First-principles data

## rock salt magnesium oxide, oxygen vacancy, +1 charge state, total spin 1/2, nearly octahedral (O_h) symmetry
DD-PBE0 on HSE06 geometries results
sum of Mg atomic spin populations: 0.77 electrons
sum of O atomic spin populations: 0.24 electrons